Computed values

Calculations on Pt₃Cu₄Au₂ (C2/m) with DFT-r2SCAN yield a mean Bader charge (Pt) of -0.36 e, a mean Bader charge (Cu) of 0.39 e and a mean Bader charge (Au) of -0.24 e. With r2SCAN+rVV10, we obtain for K₂ZrTe₃ (P2₁/c) a mean Bader charge (K) of 0.80 e, a mean Bader charge (Zr) of 1.78 e and a mean Bader charge (Te) of -1.13 e. Calculations on AgSe₂ (Pa3̄) with DFT-r2SCAN yield a mean Bader charge (Ag) of 0.41 e and a mean Bader charge (Se) of -0.21 e. Calculations on BaFe₂S₃ (Pm) with DFT-r2SCAN yield a mean Bader charge (Ba) of 1.56 e, a mean Bader charge (Fe) of 0.88 e and a mean Bader charge (S) of -1.11 e.